compound & case & theory & remark & ²⁹Si isotropic hf coupling (A$_{xx}$ + A$_{yy}$ + A$_{zz}$)/3 [MHz] & anisotropic ²⁹Si hyperfine constant b (A∥ = a + 2b) [MHz] \\
\hline
Si & As$_{\mathrm{i}}$, charge 0, spin 1/2, about Cs symmetry, nucleus: Si with 4 Si at 2.31 to 2.36 Å, 3.77 Å from the atom with the most spin, mean of 2 alike & hybrid DFT (HSE06) & the isotropic part lacks core polarization & -36.4 & -2.05 \\
4H-SiC & N$_{\mathrm{C}}$–H$_{\mathrm{i}}$ pair, 4H polytype, charge +1, spin 1/2, on the quasi-cubic site of C, about Cs symmetry, nucleus: Si with 4 C at 1.88 to 1.91 Å and 1 H at 2.00 Å, 2.0 Å from the atom with the most spin & r²SCAN on HSE06 geometries & this charge is never the stable one; the isotropic part lacks core polarization & -44.7 & 0.86 \\